Computed values

HSE06 on r2SCAN geometries (VASP) predicts that Hf substituting for Si at the (0001) stacking fault, (4,1) in Zhdanov notation, in SiC (No. 186) (4H, Zhdanov notation read toward the Si face, charge state 0, relative to the same defect on the bulk cubic site) (remark: not checked against measurements) has a site energy ΔE in a cubic stacking environment, 0.3 Å from the centre of the planar defect towards the cation-terminated face of 0.204 eV, a relative energy of the site in a cubic-stacked layer 2.2 Å from the fault centre towards the anion-terminated face of 0.214 eV and a relative energy of the site in a cubic-stacked layer 4.7 Å from the fault centre towards the anion-terminated face of 0.010 eV.

PBEsol on rescaled r2SCAN geometries (VASP) gives antimony on a gallium site at a coherent twin boundary (CTB) on (111) in GaAs (No. 216) (rotational twin, q = 0, referenced to the corresponding bulk site) (remark: not checked against measurements) a site energy E_site in hexagonal (ABA) stacking at a distance of 1.2 Å from the central plane of the fault in the anion-face direction of -0.077 eV and a site energy ΔE in a cubic stacking environment, 2.0 Å from the centre of the planar defect towards the cation-terminated face of -0.182 eV.

PBEsol on rescaled r2SCAN geometries (VASP) predicts that silicon on a germanium site at a coherent twin boundary (CTB) on (111) in Ge (No. 227) (q = 0, with respect to the same defect in the bulk) (remark: not checked against measurements) has a site energy at 1.2 Å from the fault center (hexagonal stacking) of 0.009 eV and a site energy at 2.1 Å from the fault center (cubic stacking) of -0.007 eV.

r2SCAN (VASP) predicts that Cu_i at a (110) anti-phase boundary (APB) in GaP (No. 216) (after sliding along the fault plane away from the ideal configuration, defect charge +1, its most favorable bulk site taken as zero) (remark: not checked against measurements) has a relative energy of the site adjacent to 4 phosphorus atoms at a distance of 6.8 Å from the middle of the fault of 0.012 eV.